Calculated properties

amorphous Ti38Zr33La29 oxide / r2SCAN+rVV10 (remark: a learned potential made the glass) / gravimetric density: 5.264 g/cc / E-modulus: 121 GPa / average cation coordination number: 6.49 / average distance between bonded atoms: 2.206 angstrom / E_form: -3.60 eV atom⁻¹
glassy Si₉₅N₅ (ρ = 2.273 g/cm³) / r2SCAN+rVV10 (remark: a learned potential made the glass) / E-modulus: 113 GPa / average distance between bonded atoms: 2.327 angstrom / E_form: 0.202 eV atom⁻¹ / pressure: -1.8 GPa
glassy 42.1HfO₂·40.9ZrO₂·17Al₂O₃ / r2SCAN with HSE06's shift (remark: a learned potential made the glass) / calculated Tauc band gap: 5.37 eV / refractive index (633 nm): 2.010
amorphous Zr54Al21Nb16Si9 oxide / r²SCAN (remark: a learned potential made the glass) / dielectric constant κ (static): 19.6